Simulation summary

CdHg3ZnTe5 (space group R3m), Bi substituting for Te (site 4 of 5), 1 in 20 | PET-OMat-S (machine-learned potential) | substitution energy 1.50 eV
SrLaGe4 (space group #119) | PET-OMAD-S (machine-learned potential) | formation energy -0.59 eV/atom